DFT results

FeB2 in P6_3/mmc; r²SCAN; average Fe Bader charge 0.40 e; average B Bader charge -0.20 e
Y11Pt4Ga9 in Cmmm; r²SCAN; average Y Bader charge 1.57 e; average Pt Bader charge -1.87 e; average Ga Bader charge -1.08 e
Cu2AlSe2S in Cc; r²SCAN; average Cu Bader charge 0.53 e; average Al Bader charge 2.24 e; average Se Bader charge -1.09 e; average S Bader charge -1.12 e
GdCoGa2 in Cmmm; r²SCAN; average Gd Bader charge 1.56 e; average Co Bader charge -0.63 e; average Ga Bader charge -0.47 e